Ni4Pd (space group #87), (110)-oriented surface, 8.0 Å slab by DFT (PBEsol) -> work function Φ 4.53 eV
CuNiLaCa (space group #38), (010)-oriented surface, 3.9 Å slab by DFT (PBEsol) -> work function Φ 2.74 eV
NbMnIrAl (space group F-43m), (110) surface, 6.4 Å film by DFT (PBEsol) -> work function Φ 4.65 eV
Pt3Co2 (space group #139), (110)-oriented surface, 3.8 Å slab by r²SCAN+SOC -> work function Φ 5.24 eV
Au2MgCa (space group #123), (110)-oriented surface, 9.7 Å slab by DFT (PBEsol) -> work function Φ 3.32 eV
Zr6CN2 (space group P-31m), (10-10) surface, 19.6 Å film by r²SCAN+SOC -> work function Φ 3.06 eV
CuMgSb (space group #186), (10-10)-oriented surface, 11.2 Å slab by hybrid DFT (HSE06) -> work function Φ 4.47 eV
Cu5Ru (space group #12), (100)-oriented surface, 11.5 Å slab by r²SCAN+SOC -> work function Φ 4.77 eV
GaPt3 (space group #140), (101)-oriented surface, 6.7 Å slab by r²SCAN+SOC (remark: doubtful: the cells may differ in a second way, such as a distortion that only some of them made, so their differences needn't come from the stated change) -> work function Φ 5.22 eV
InCu3 (space group #194), (0001)-oriented surface, 6.4 Å slab by DFT (PBEsol) -> work function Φ 4.60 eV
Ag2V3 (space group #139), (110)-oriented surface, 4.2 Å slab by r²SCAN+SOC -> work function Φ 4.36 eV
PtMgAs (space group #216), (110)-oriented surface, 8.6 Å slab by DFT (PBEsol) -> work function Φ 4.17 eV
RhRuHf2 (space group #123), (110)-oriented surface, 4.5 Å slab by BLYP -> work function Φ 3.34 eV
MoV2Si (space group #40), (110)-oriented surface, 3.8 Å slab by DFT (PBEsol) -> work function Φ 4.17 eV
Sc2MgO (space group #160), (11-20)-oriented surface, 9.6 Å slab by hybrid DFT (HSE06) -> work function Φ 3.24 eV
Au8Pd2Y (space group #12), (100)-oriented surface, 21.6 Å slab by hybrid DFT (HSE06) -> work function Φ 4.76 eV
NiTi2, thin (101)-oriented layer, ~14 Å thick ({310} of the parent cubic lattice), outermost Ti replaced by Nb by DFT (PBEsol) -> work function Φ 3.66 eV
Ga6ZnMg5 (space group #71), (001)-oriented surface, 6.3 Å slab by DFT-LDA -> work function Φ 4.05 eV
ZrHfN (space group #156), (11-20)-oriented surface, 14.5 Å slab by DFT (PBEsol) -> work function Φ 3.12 eV
Zr2Te (space group C2/m), (100) surface, 15.2 Å film by hybrid DFT (HSE06) -> work function Φ 4.04 eV
PdMoHf2 (space group #123), (110)-oriented surface, 7.0 Å slab by MS1 -> work function Φ 4.17 eV
PtCsF6 (space group #166), (11-20)-oriented surface, 4.0 Å slab by hybrid DFT (HSE06) -> work function Φ 8.78 eV
W5NbTa2 (space group #139), (100)-oriented surface, 11.3 Å slab by hybrid DFT (HSE06) -> work function Φ 4.88 eV
TiAl2 (space group Pmmn), (001) surface, 8.4 Å film by DFT-LDA -> work function Φ 4.50 eV
Nb3TiC2N2 (space group #139), (100)-oriented surface, 4.4 Å slab by hybrid DFT (HSE06) (remark: doubtful) -> work function Φ 2.86 eV
Ta2TiGe6 (space group #21), (001)-oriented surface, 13.5 Å slab by hybrid DFT (HSE06) -> work function Φ 4.33 eV
Pt5Ti3 (space group #123), (110)-oriented surface, 11.7 Å slab by DFT (r2SCAN) -> work function Φ 4.59 eV
Pd3Se2 (space group R32), (0001) surface, 13.0 Å film by DFT (PBEsol) -> work function Φ 5.29 eV
NbTiSc2Ge2 (space group #115), (001)-oriented surface, 7.3 Å slab by r²SCAN+SOC -> work function Φ 2.69 eV
Al3Ga2O8 (space group #12), (100)-oriented surface, 9.0 Å slab by OFR2 -> work function Φ 6.69 eV
WPt5 (space group Cmmm), (010) surface, 5.9 Å film by DFT (r2SCAN) -> work function Φ 5.16 eV
Cr2Ti2C3 (space group #166), (10-11)-oriented surface, 12.7 Å slab by DFT (r2SCAN) (remark: doubtful) -> work function Φ 4.20 eV